Simulation summary

SiMe3(NHSiMe3) adsorbed on bare W(110), molecular adsorbate, areal density 0.88 nm⁻²
functional: rev-vdW-DF2
remark: at best metastable, as a reacted form is lower in r2SCAN+rVV10
shortest interfacial H-W bond, adsorbate H to substrate W: 2.17 Å